Simulation summary

orthorhombic HfNbRu2 (#51) by r²SCAN → volume 16 Å³/atom
Rb2SrAs2O7 (C2/c) by r²SCAN → volume 18 Å³/atom
RbY(SO4)2 (P-3) by r²SCAN → volume 16 Å³/atom
FePt6Au (P4/mmm) by r²SCAN → volume 15 Å³/atom
orthorhombic Sn3Te2S (#71) by r²SCAN+rVV10 → volume 29 Å³/atom
tetragonal MnCuAu4 (#123) by r²SCAN → volume 16 Å³/atom
monoclinic Ac4AuI5 (#12) by r²SCAN+rVV10 → volume 42 Å³/atom
orthorhombic Mg5In4Ga2 (#55) by r²SCAN → volume 22 Å³/atom
monoclinic NaTlCuBr3 (#11) by r²SCAN+rVV10 → volume 28 Å³/atom
hexagonal MgMoB4 (#191) by r²SCAN → volume 9 Å³/atom
monoclinic RbUTe2Cl (#11) by r²SCAN+rVV10 → volume 38 Å³/atom
monoclinic Rb5TlF6 (#12) by r²SCAN → volume 22 Å³/atom